Calculated properties

We ran r2SCAN on a Zn atom (neighbours O at 1.92, 1.94 and 1.99 Å; nearest metal Ga at 2.90 Å; 4.47 Å from the defect) with the most spin in its sphere at an O vacancy holding one H (charge 0; as H on metal; the missing O was bonded to 3 In and 1 Ga; nearest metals Ga at 1.7 Å, In at 2.0 Å, In at 2.3 Å, In at 2.5 Å and Ga at 3.4 Å) in amorphous form of InGaZnO₄ (remark: a learned potential made the glass; this form is never the stable one in HSE06) and found that its Ns↑ − Ns↓ in the atom's PAW sphere is 0.076 electrons, its p contribution to the atom's net spin in its projector augmented-wave (PAW) sphere is 0.062 electrons and its local d spin magnetization in the PAW sphere is -0.002 electrons.